Within r²SCAN, the tin tungsten oxide SnWO5 (Pmm2) is found to have a volume per atom of 14 A^3/atom.
MoSeTe (P-3m1) was studied in GW (G0W0 from PBE) (remark: doubtful), where its calculated electronic band gap equals 0.7 eV.
Within TPSS, the lead tin titanium oxide Pb2SnTiO6 (Pmm2) (remark: doubtful) is found to have a directionally averaged hole effective mass (harmonic mean) of 0.673 m₀.
Within GGA-PBEsol, Fe4ZnB4Si (Cmmm) (spins alternating (001) planes) is found to have a N(E) within ~0.2 eV of EF of 0.544 states/eV per atom, a maximum spin magnetic moment on a single atom of 0.873 μ_B and an E − EFM (reference started ferromagnetic) of 10.14 meV per Fe atom.
When PdTe2 (P-3m1) is measured, the formation enthalpy is -75.75 kJ/mol (298.15 K, solution calorimetry). PdTe2 (Pa-3) was studied in GGA-PBE, where its formation energy from the elements equals -0.3 eV per atom.
Within HSE03, a 2D sheet of tin bismuth scandium selenide SnBiScSe4 is found to have a calculated electronic band gap of 1.2 eV.
Within GGA-PBEsol, the Ru-Ni-Al compound RuNiAl4 (I4/mmm) (-1.5% biaxial strain in the (001) plane) is found to have a volume per atom of 15 A^3/atom.
As measured, BaO2 (I4/mmm) has a formation enthalpy of -634.3 kJ/mol, or -2.191 eV/atom (single crystal, 298 K). Within r²SCAN, barium peroxide (Pnma) is found to have a formation energy from the elements of -2.1 eV per atom.